Calculated properties

crystal	system	functional	remark	result
a free-standing (111) film of 5 cation layers cut from polar orthorhombic (Pca21) Hf0.5Zr0.5O2	polar axis c, Hf and Zr in alternate planes, at +3% biaxial strain, with 1 × (OH⁻ added on the positive face and H⁺ added on the negative face) per 48 Å² cell	r2SCAN+rVV10	not checked against measurements; includes the effect of the field from its faces' net charge	excess energy per surface area (mean of both faces, relative to the equally strained crystal and free H2O at 0 K) 1.366 J/m²; energy relative to the bulk monoclinic (P21/c) phase without strain and free H2O at 0 K 510.9 meV per cation; formation energy per pair of surface charges from the clean film and H2O (negative when energetically favoured) -1.821 eV
isolated slab with 5 metal-atom layers built from bulk ferroelectric Pca21 ZrO2 in the (111) orientation	polar c axis, 2 NH substituting for O per face in a 46 Å² surface cell	LDA on r2SCAN+rVV10 geometries	not checked against measurements; includes the effect of the field from its faces' net charge	slab excess energy over the bulk crystal and isolated NH3 and H2O at 0 K, divided by the combined area of both faces 2.171 J/m²; E_rel w.r.t. bulk monoclinic P21/c, NH3(g) and H2O(g) at 0 K 660.2 meV per cation; ΔE per O → NH substitution vs. the bare slab (NH3 in, H2O out, negative if favorable) 0.910 eV
free-standing rhombohedral (R3) HfO2(111) slab with 2 cation layers	indexed using lattice constants 5.1 × 5.1 × 5.1 Å, uncoated, each face named for its polarity prior to relaxation	r2SCAN+rVV10	not checked against measurements; the film left that phase as it relaxed, and what it became depends on the search	slab energy in excess of the bulk crystal divided by the total area of both surfaces 1.324 J/m²; total energy relative to the bulk m-phase (P21/c) 1099.2 meV per cation; vacuum level on the side the polarization points toward minus that on the opposite side 0.00 eV